Calculated properties

| crystal | space group | system | method | remark | result |
|---|---|---|---|---|---|
| wurtzite AlN | P63mc | S on N's site next to a vacancy of Al, in its lowest form at each charge | DFT-HSE06 | not checked against measurements | change in defect formation energy at -1.5% volumetric strain under hydrostatic deformation, charge state -1, Fermi level at the VBM 213 meV; change in defect formation energy at +1.5% volumetric strain under hydrostatic deformation, charge state -1, Fermi level at the VBM -223 meV; formation energy at -2% (001) biaxial strain relative to the unstrained crystal, charge state -1, Fermi level at the valence band maximum 519 meV; formation energy at +2% (001) biaxial strain relative to the unstrained crystal, charge state -1, Fermi level at the valence band maximum -668 meV; E_form(ε = -1%) − E_form(ε = 0), uniaxial σ ∥ [100], q = -1, EF = EV, lowest-energy orientation 73 meV; E_form(ε = +1%) − E_form(ε = 0), uniaxial σ ∥ [100], q = -1, EF = EV, lowest-energy orientation -130 meV |
| thermal ALD of NbSi2 on Si-terminated NbSi2(10-12) from Nb(N(CH3)2)5, then SiH4, then H2 | - | doses: 10 Pa for 2 s then 100 Pa for 10 s then 100 Pa for 10 s, with 5 s purges | a mean-field microkinetic model on optB88-vdW//rev-vdW-DF2 (worse than guessing on published processes) | this model missed its lab check; growth from the precursor alone may be false; the model has no sink for the precursor's carbon, so any that stays limits growth; saturation is unsure, as dense layers rebuild the surface; no growth of NbSi2, with solid Si3N4 favoured; that may be false, as this functional puts deposition too far uphill | net Nb loading per cycle at T = 200 °C 0.00 atoms/nm²; net Si loading per cycle at T = 200 °C 0.00 atoms/nm² |
| m-zirconia | - | substitutional Sb on the Zr site, net magnetization 1 μB (q = 0), 0 μB (q = -1) | DD-r2SCAN | one charge is never the lowest (negative U); such barriers missed their lab check, and real ones can be far lower | height of the crossing point above the initial-state minimum in the configuration coordinate diagram, electron capture at q = 0 0.59 eV; Marcus activation energy for electron capture by the defect in charge state 0 0.50 eV |
| O vacancy near an interface of the ZrO2/SiO2/Si(001) stack | - | 1.7 Å deep in a-SiO2 beyond interface no. 3 (second interface of SiO2 with ZrO2), site bound to 2 Si | DFT-r2SCAN | one site in one model; shallow levels aren't counted | stable charge state throughout the Si band gap 0.00 e |
| cuprite (cuprous oxide) | - | substitutional Cl on the O site, net magnetization 1 μB (q = 0), 0 μB (q = -1), metastable geometry for q = 0 | DFT-r2SCAN | it has rearranged away from the named sites; one charge is never the lowest (negative U) | offset ΔQ of the potential energy curve minima for charge states 0 and -1 4.37 amu^½ Å; largest single-atom relaxation between charge states 0 and -1 0.28 Å |
| CoCp(CO)2 adsorbed on Si(111), with one Cl on each top Si atom | - | coverage 0.87 per nm², intact | HSE06-D3//r2SCAN+rVV10 | not checked against measurements | ΔE_ads (negative means binding) -0.45 eV |
| c-indium oxide | - | substitutional Mo on the In site paired with substitutional Si on the In site, charge +2, spin 1, on the In site with 6 O at a mean 2.19 Å and the In site with 6 O at a mean 2.19 Å, about C1 symmetry, nucleus: In with 6 O at 2.13 to 2.29 Å, 3.34 Å from the atom with the most spin | DD-PBE0 on HSE06 geometries | the isotropic part lacks core polarization | isotropic hyperfine coupling constant a_iso for ¹¹⁵In 118 MHz; axial hyperfine parameter b for indium-115 (with A∥ = a + 2b) 2.34 MHz |
| gaseous SiHI2 | - | name: diiodosilyl radical | binary-encounter-Bethe (BEB) theory on Hartree-Fock orbitals with an ωB97M-V threshold | this method missed its lab check | σ_max (total electron-impact ionization) 14.1 Å² |
| In-Ga-Zn oxide (amorphous, 2:3:1 metal atomic ratio) | - | O atom (bonded to 1 In and 2 Ga; 2.61 Å from the defect) at an O vacancy holding one H (charge -1; as H on metal; the missing O was bonded to 1 In, 2 Ga and 1 Zn; nearest metals Zn at 1.6 Å, Ga at 2.0 Å, Ga at 2.1 Å, In at 2.5 Å and Ga at 2.9 Å) | HSE06 on r2SCAN geometries | such values missed their lab check; a learned potential made the glass; it may ionize in a larger cell; metals trap two of the electrons, and in HSE06 such forms are almost never as stable as charge +1 | ¹⁷O QCC (C_Q) 5.58 MHz |
| Al3Hf | I4/mmm | free-standing 0.7 nm thick (112) film, D022 structure, 3 atomic layers, 300 K, current along [11-1] | PBEsol on rescaled r2SCAN geometries | not checked against measurements | ballistic conductance per unit width G/W 4.15 G₀/nm; ballistic conductance per unit area 0.456 ×10¹⁵ S/m²; ballistic conductance per unit area relative to bulk 0.941; σ/σ_bulk in the constant relaxation time approximation with τ = τ_bulk 0.516 |
| reaction ZrF4* + Si* → ZrF3* + SiF* on Si-terminated ZrSi2(021) (axes c < a < b) | - | - | harmonic transition-state theory on RPBE//rev-vdW-DF2 | the saddle is only one stage's, and another may be higher; DFT didn't follow the whole path | log10 k_fwd (s⁻¹ per site, unit coverages) at 200 °C 10.5; log10 k_fwd (s⁻¹ per site, unit coverages) at 300 °C 11.1; log10 k_fwd (s⁻¹ per site, unit coverages) at 400 °C 11.6; log10(k_rev/s⁻¹) at 300 °C, per site at unit coverages 6.4 |
| La-substituted polar orthorhombic ZrO2 with La on 6.25% of cation sites and 1.56% of the O sites vacant to compensate it | - | (001) film, -1% biaxial strain, Zr30La2O63 SQS cell, homogeneous polarization switching via Pbcm with O crossing the cation planes | HSE06 on r2SCAN+rVV10 geometries | - | theoretical VBM–CBM gap (at the transition state) 4.84 eV |
| reaction Al(CH3CH(CH2)CH3)2(Me-amd)* → Al(CH3CH(CH2)CH3)(Me-amd)* + CH3CH(CH2)CH3* on Al/Cu-terminated η2-CuAl(001) (axes b < c < a) | - | Me-amd: N,N'-dimethylacetamidinate | rev-vdW-DF2 | this method missed its lab check | energy barrier for the surface reaction from the adsorbed initial state 0.42 eV; ETS relative to the gas-phase reactant -1.60 eV |
| hydroxylated α-Al2O3(0001), with 15.3 bridging OH per nm² | - | reaction O-ZrCl3* + H2O → O-ZrCl2(OH)* + HCl (co-reactant's ligand exchange; following O-H* + ZrCl4 → O-ZrCl3* + HCl; the grafted Zr is bonded to one O and two OH of the surface), 1.37 nm² cell | r2SCAN+rVV10 | - | change in outward dipole moment per cell from the pre-reaction to the post-reaction surface (any gaseous product removed) 0.34 e Å |
| ScAl | Pm-3m | free-standing (100) slab, 2.87 nm thick,, 17 atomic layers thick, Al-terminated top and bottom, current in the [011] direction at 300 K | RPBE on rescaled r2SCAN geometries | not checked against measurements | ballistic conductance per unit width G/W 14.9 G₀/nm; ballistic conductance per unit area 0.398 ×10¹⁵ S/m²; ballistic conductance per unit area relative to bulk 1.03; σ/σ_bulk in the constant relaxation time approximation with τ = τ_bulk 0.970 |
| OH-terminated amorphous SiO2 (4.1 OH nm⁻²) | - | band of the torsion of OH bonded to Hf (one mode per cell) at the reacting site before the step O-H* + O-Hf(OH)3* → (O)2Hf(OH)2* + H2O (earlier: HfCl4 binds at O-H and loses Cl as HCl, then H2O replaces the grafted group's Cl with OH, releasing HCl (three times)), 1.5 nm² per periodic cell | rev-vdW-DF2 | such values missed their lab check in r2SCAN+rVV10; one small patch, and a learned potential made the glass; less sure, as it couples to atoms that were held | harmonic vibrational frequency 473 1/cm |